Crystal & Case & Method & Remark & Initial-state Ga 1s binding-energy shift (relative to its element's mean in the defect-free film) [eV] & Initial-state Ga 1s binding-energy shift (relative to the same atom without the defect) [eV] \\
\hline
amorphous Ga2O3 & Ga atom (bonded to 4 O; 3.66 Å from the defect) at an O vacancy holding one H (charge +1; as H on metal; the missing O was bonded to 3 Ga; nearest metals Ga at 1.9 Å, Ga at 2.2 Å, Ga at 2.3 Å, Ga at 3.3 Å and Ga at 3.7 Å) & DFT (r2SCAN) & not checked against measurements; a learned potential made the glass; without the cell's charged background, about 0.2 eV higher per unit of positive charge; with the core hole its sign may differ & 0.04 & 0.15 \\
amorphous InGaZnO4 & Ga atom (bonded to 5 O; 2.88 Å from the defect) at interstitial H (charge -1; as H on metal; nearest metals Ga at 1.8 Å, In at 2.0 Å, Ga at 2.9 Å, In at 2.9 Å and In at 3.0 Å) & DFT (r2SCAN) & not checked against measurements; a learned potential made the glass; usually not the lowest form at this charge; without the cell's charged background, about 0.2 eV higher per unit of positive charge; with the core hole its sign may differ & -0.10 & -0.30 \\
amorphous phase of In-Ga-Zn-O with 1:3:2 cation stoichiometry & Ga atom (bonded to 4 O; 2.89 Å from the defect) at interstitial H (charge +1; as a hydroxyl; nearest metals Ga at 2.3 Å, Zn at 2.7 Å, In at 2.7 Å, Ga at 2.9 Å and In at 2.9 Å) & DFT (r2SCAN) & not checked against measurements; a learned potential made the glass; without the cell's charged background, about 0.2 eV higher per unit of positive charge; with the core hole its sign may differ & 0.03 & 0.01 \\
amorphous ternary oxide containing gallium and zinc in a mole ratio of 5 to 1 & Ga atom (bonded to 5 O; 3.13 Å from the defect) at an O vacancy holding one H (charge -1; as H on metal; the missing O was bonded to 3 Ga; nearest metals Ga at 1.6 Å, Ga at 1.8 Å, Ga at 2.1 Å, Ga at 3.4 Å and Ga at 3.4 Å) & DFT (r2SCAN) & not checked against measurements; a learned potential made the glass; metals trap two of the electrons, and in HSE06 such forms are almost never as stable as charge +1; without the cell's charged background, about 0.2 eV higher per unit of positive charge; with the core hole its sign may differ & -0.04 & -0.21 \\
amorphous ternary oxide containing indium and gallium in a mole ratio of 1 to 1 & Ga atom (bonded to 4 O; 3.24 Å from the defect) at interstitial H (charge -1; as H on metal; nearest metals Ga at 1.6 Å, Ga at 2.5 Å, Ga at 2.5 Å, In at 2.9 Å and Ga at 3.2 Å) & DFT (r2SCAN) & not checked against measurements; a learned potential made the glass; usually not the lowest form at this charge; without the cell's charged background, about 0.2 eV higher per unit of positive charge; with the core hole its sign may differ & 0.07 & 0.13 \\